DFT results

Compound & System & Theory & Remark & Isotropic hyperfine parameter a(⁶⁹Ga) [MHz] & Ga-69 dipolar hyperfine constant A$_{dip}$ (A∥ = A$_{iso}$ + 2A_dip) [MHz] \\
\hline
gallium arsenide (GaAs) & O$_{\mathrm{As}}$-B$_{\mathrm{Ga}}$ associate, charge 0, spin 1/2, about C3v symmetry, nucleus: Ga with 4 As at 2.44 to 2.49 Å, 3.9 Å from the atom with the most spin, mean of 6 alike & HSE06 & this charge is never the stable one; the isotropic part lacks core polarization & 48.5 & 1.51 \\
gallium nitride (GaN) & Sc$_{\mathrm{Ga}}$-B$_{\mathrm{Ga}}$ associate, charge +1, spin 1/2, about Cs symmetry, nucleus: Ga with 4 N at 1.92 to 1.96 Å, 1.96 Å from the atom with the most spin & r2SCAN on HSE06 geometries & the isotropic part lacks core polarization; in a test radical the isotropic part was over 25% off the all-electron value & -96.1 & 2.89 \\